Simulation summary

[HSE06] Cs4Sc2S5 (space group P-1): computed Eg (direct) = 3.46 eV
[r²SCAN] cubic B1 Nb2 Ru6 (space group Fm-3m), (331) surface plane: work function φ = 4.45 eV
[r2SCAN+rVV10] tetragonal Ge1 Ru4 Sn1 Zr2 (space group P4/mmm): bulk modulus B0 = 221 GPa
[r2SCAN with independent particles and HSE06's gap, where absorption reaches 1 per μm] orthorhombic Cu1 Mo2 Nb1 Se6 (space group Cmc2_1), gap: HSE06, wavelength: 248, thickness: 500 (remark: 0.32 eV above the gap): photon energy at which the absorption coefficient reaches 1 μm⁻¹ = 1.43 eV
[r²SCAN] triclinic Au3 Gd1 O6 (space group P-1): E_form = -1.09 eV per atom
[r²SCAN] ScHf7B8C4 (space group R3m): density = 10.82 g/cm^3, formation energy with respect to competing phases = 38 meV per atom, E_coh per atom = 7.45 eV per atom, density of states at the Fermi energy = 0.10 per eV per atom
[r²SCAN] tetragonal Al2 Bi1 S4 (space group P4/nnc): electronic dielectric permittivity εel (r2SCAN meta-GGA) = 5.72
[r²SCAN] tetragonal Co1 N2 Ti1 (space group I-42d): shear modulus of elasticity = 53 GPa, E-modulus = 143 GPa
[r²SCAN] orthorhombic Ge4 Y1 (space group Cmmm): bulk modulus B0 = 80 GPa
[r2SCAN with independent particles and HSE06's gap, at 589 nm] Ca2AuO3 (space group C2/m): birefringence Δn at 589 nm for a photon energy below the direct gap = 1.583, n at 589 nm (for ħω < direct Eg) = 3.01
[r2SCAN+U] MnTi2O5 (space group Cmcm), (001) surface: surface formation energy = 0.90 J/m^2
[r²SCAN] monoclinic Al9 Co3 Y2 (space group C2/c): Fermi velocity vF = 3.38 10⁵ m/s
[r2SCAN+U+rVV10] AlMoF6 (space group R32): density = 4.16 g/cm^3, formation energy with respect to competing phases = 12 meV per atom
[phonons at Γ and the response to a field (r2SCAN)] hexagonal K1 Sb1 Sn1 (space group P6_3mc), temperature: 600, bands: hse06, carriers: electrons, doping: 19: static relative permittivity supplied to AMSET = 13.2, ħω_po = 15 meV
[HSE06] monoclinic B2 Hf1 O5 (space group P2_1/c): computed Eg (direct) = 6.41 eV, computed energy gap including spin-orbit interaction = 6.27 eV
[derived from Berry phases for the Born charges (r2SCAN+U)] monoclinic wolframite-type CuWO4: largest principal Born effective charge of W = 7.38 e
[r2SCAN+U] TlCuO (space group P21/m): average volume per atom = 19.1 Å3/atom
[Boltzmann equation in r2SCAN+rVV10, with Ni's mass set to 106.4] NiGeS (space group P213), temperature: 300, mass of: Ni, mass: 106.4: wave-like tunneling fraction of the lattice thermal conductivity at 300 K from the Boltzmann transport equation in r2SCAN with the mass of one element altered = 1.00 %, r2SCAN BTE 4ph share of heat-carrying phonon scattering at T = 300 K with mass substitution on one element = 3.0 %, mean free path Λ50 at which the normalized cumulative κ_lat reaches 0.5 (r²SCAN BTE, one element's mass modified, T = 300 K) = 151.2 nm, lattice thermal conductivity along the a axis at 300 K from the Boltzmann transport equation in r2SCAN with the atomic mass of one element changed = 21.00 W/m-K, b-direction κph at 300 K from the Peierls–Boltzmann equation at the r²SCAN level, with one element assigned a different atomic mass = 21.00 W/m-K, κL along c at 300 K (r2SCAN BTE, mass of one atomic species changed) = 21.00 W/m-K
[HSE06] SrGe2As2 (space group R-3m): computed band gap Eg = 0.11 eV
[r2SCAN+U] orthorhombic Ni1 O6 Ta2 (space group Pbcn) (remark: without LO-TO splitting): highest optical phonon frequency at Γ = 877 1/cm
[r²SCAN] orthorhombic Au2 Ra1 S4 Sn1 (space group I222): average volume per atom = 27.7 Å3/atom
[r²SCAN] tetragonal O4 Pt1 Zn2 (space group P4_122), temperature: 300: phonon thermal conductivity κph in the direction where it is highest, from the Boltzmann equation with r2SCAN at 300 K = 20.81 W/m-K, isotope-pure κph at T = 300 K, averaged over directions (BTE, r2SCAN) = 19.50 W/m-K, four-phonon scattering rate of heat-carrying phonons normalized to their total rate at 300 K (Boltzmann equation, r2SCAN functional) = 5.3 %, thermal-conductivity-weighted median phonon mean free path at 300 K from r2SCAN BTE calculations = 270.5 nm, lattice contribution to the thermal conductivity along a at 300 K (Boltzmann transport, r2SCAN functional) = 18.55 W/m-K, lattice thermal conductivity along the b axis at 300 K (BTE, r2SCAN) = 18.55 W/m-K
[r2SCAN+U] monoclinic Mg1 Ni1 O7 P2 (space group C2): largest atom-resolved magnetic moment = 1.74 μB, spontaneous magnetization = 0.00 T, energy change from FM to the most stable non-FM ordering = -2 meV per magnetic atom
[r2SCAN+U] orthorhombic O5 Pb1 V2 (space group Pmmn): E_form = -2.24 eV per atom
[G₀W₀@r2SCAN] rhombohedral Mo3 Ti4 (space group R-3), start: r²SCAN: excited-electron lifetime at 2 eV from one-shot GW = 5.8 fs, electron λ_inel (2 eV, G₀W₀) = 1.7 nm, inelastic lifetime τ of 2 eV holes in the G0W0 approximation = 3.5 fs, G0W0 hole inelastic mean free path at 2 eV = 0.6 nm, electron λ_inel (5 eV, G₀W₀) = 0.6 nm
[anisotropic Eliashberg theory in r2SCAN] Sc2AsS (space group R-3m), spin-orbit: if heavy: anisotropic Migdal–Eliashberg critical temperature Tc (r²SCAN, SOC-corrected where applicable) = 0.0 K
[HSE06] monoclinic In2 Se3 (space group Cm): computed Eg (direct) = 1.47 eV, computed energy gap including spin-orbit interaction = 1.17 eV; vs experiment: In2 Se3 (phase not stated): smallest direct gap = 1.42 eV (direct); In2 Se3 (α): band gap = 1.35 eV
[r2SCAN+U] monoclinic La2 Mo1 O6 Sr1 (space group P2_1/c): computed Eg (direct) = 1.76 eV
[r²SCAN] orthorhombic Al6 Ga1 (space group Pbcm): average volume per atom = 17.2 Å3/atom
[HSE06] orthorhombic N1 Nb1 O3 Zr1 (space group Pca2_1) (remark: without LO-TO splitting): highest optical phonon frequency at Γ = 847 1/cm
[r²SCAN] monoclinic La4 O15 Ti1 V4 (space group C2/c), (103) surface plane (remark: perhaps lowered by a distortion): surface formation energy = 1.24 J/m^2
[GGA-PBEsol] trigonal C1 In2 N1 Ti4 (space group P-3m1): bulk modulus B0 = 144 GPa